Calculated properties

| compound | space group | method | result |
|---|---|---|---|
| Rh8Pd | I4/mmm | MVS | density of states within about 0.2 eV of the Fermi level 1.544 states/eV per atom |
| MgRuO4 | P2/c | DFT (r2SCAN) | shortest distance between two atoms 1.806 Å |